Simulation summary

Formula & Space group & System & Functional & Remark & Highest zone-center phonon frequency [cm-1] \\
\hline
CaSn$_2$Te$_3$ & P$\bar{3}$m1, #164 & - & PET-MAD-S 1.6 (machine-learned potential) & without LO-TO splitting & 179 \\
Sc3Se2S2 & C2/m & - & SevenNet-l3i5 (machine-learned potential) & without LO-TO splitting & 283 \\
LiCuC2 & P4/mmm & - & SevenNet-l3i5 (machine-learned potential) & without LO-TO splitting & 1913 \\
In$_4$Al$_2$PSb$_5$ & P3m1, #156 & +3% biaxial strain in (0001), no Poisson relaxation & DFT-PBEsol & without LO-TO splitting & 309 \\
In2S2Se & Immm & on the lattice of Sc2S2Se & DFT (r2SCAN) & without LO-TO splitting & 382 \\
Ti$_3$Ge & Pm$\bar{3}$m, #221 & - & DFT-PBEsol & without LO-TO splitting & 245 \\
Y$_4$Ru$_3$Pd & P4/mmm, #123 & - & hybrid DFT (HSE06) & without LO-TO splitting & 225 \\
Al$_3$NP$_2$ & P$\bar{4}$m2, #115 & -1.5% [001] uniaxial strain & DFT (r2SCAN) & without LO-TO splitting & 599 \\
BaB$_2$HfO$_6$ & R$\bar{3}$, #148 & - & DFT (r2SCAN) & without LO-TO splitting & 1263 \\
YPd$_2$P$_2$ & P4/mmm, #123 & - & PET-OMat-S (machine-learned potential) & without LO-TO splitting & 437 \\
Na$_2$MgZrSe$_4$ & P2/m, #10 & - & MACE-MPA-0 (machine-learned potential) & without LO-TO splitting & 254 \\
CsKIn$_2$O$_2$ & Cm, #8 & - & MACE-MPA-0 (machine-learned potential) & without LO-TO splitting & 318 \\
PSeCl & P3m1, #156 & - & DFT (LDA) & without LO-TO splitting & 392 \\
alpha-MgCl$_2$ & R$\bar{3}$m, #166 & - & PET-MAD-S 1.6+D3(BJ) (machine-learned potential) & without LO-TO splitting & 353 \\
Sc4La3GaO12 & P-1 & - & DFT-PBEsol & without LO-TO splitting & 681 \\
Zn$_3$GeN & Pm$\bar{3}$m, #221 & - & hybrid DFT (HSE06) & without LO-TO splitting & 404 \\